formula, space group, functional, net moment [μB/atom]
Ag4CdP12, "P2_1/c, No. 14", r2SCAN, 0.0